Formula; Symmetry; System; Method; Specific surface energy [J/m^2]
PaPt₅; #216; (100) surface, top layer half a plane of Pt, then 2 Pt; DFT (r2SCAN); 1.85
HfTaCr₄; #216; (110) surface, top layer half a plane of Cr, then HfTaCr₂; DFT (r2SCAN); 3.35
Pd₇Se₂; #14; (100) surface, top layer Pd, then Pd and Se; DFT (r2SCAN); 1.09
Ba₅Au₂In; #140; (001) surface, top layer half a plane of In, then 2 Ba; DFT (r2SCAN); 0.46
cattierite (cobalt disulfide); -; (110) surface, top layer S, then Co₂S₂; DFT (r2SCAN); 0.93
C₆H₈Ag₂N₄O₆S; #2; (1-11) surface, top layer Ag (out of AgC₂HSO), then HN (out of HNO), O, CN, O (out of HNO), C₂HSO (out of AgC₂HSO) and 2 H; r2SCAN+rVV10; 0.37
Sr₂Pd₂Ge; #43; (010) surface, top layer half a plane of Ge, then Sr; DFT (r2SCAN); 0.93
Sc₂BiSe; #166; (10-11) surface, top layer half a plane of Se, then Sc; DFT (r2SCAN); 0.74
RbMnCl₃·2H₂O; #2; (011) surface, top layer Rb, then Cl; r2SCAN+U; 0.13
Pr₂SiO₄(CN₂); #2; (100) surface, top layer N, then Pr; DFT (r2SCAN); 1.00
cubic Laves phase NdPt₂; -; (331) surface, top layer half a plane of Pt, then Nd; DFT (r2SCAN); 1.51
Ge8Se7S; P-1; (001) surface, ending in 4 Ge over Se3S; r2SCAN+rVV10; 0.26
La₂N₂Se; #15; (001) surface, top layer half a plane of Se, then La; DFT (r2SCAN); 1.12
zircon-type yttrium chromate(V); -; (110) surface, top layer 2 O, then YCr; DFT (r2SCAN); 0.80
lead(II) sulfide; #63; (131) surface, top layer Pb, then S; r2SCAN+rVV10; 0.41
BaPt₃; #166; (0001) surface, top layer half a plane of Ba, then Pt; DFT (r2SCAN); 0.92
Y₂BiGaS₆; #11; (100) surface, top layer Bi, then half a plane of S and S; r2SCAN+rVV10; 0.51
BaSe2; C2/c; (20-1) surface, ending in Se over Ba; r2SCAN+rVV10; 0.68
Ti₃Bi₂; #166; (01-12) surface, top layer Bi, then Ti; DFT (r2SCAN); 1.00
Y₂Hf₂N₃; #12; (001) surface, top layer Hf, then N; DFT (r2SCAN); 1.80
Bi₂TiO₅; #36; (100) surface, top layer O, then Bi, O and TiO; DFT (r2SCAN); 0.76
Ba₄TeSe₂S; #74; (110) surface, top layer Ba₄TeSe₂S, then Ba₄TeSe₂S; r2SCAN+rVV10; 0.40
Heusler ScPd2Sn; Fm-3m; (100) surface, ending in half a plane of Pd over ScSn; DFT (r2SCAN); 1.46
Fe₂O(SO₄)₂; #12; (110) surface, top layer half a plane of O, then O, S, half a plane of O and Fe; r2SCAN+U; 0.53